Within MACE-MPA-0 (machine-learned potential), Nb4Al2BC (P312) is found to have a minimum optical phonon frequency ω_min at the Γ point (imaginary modes negative) of 73.02 cm-1.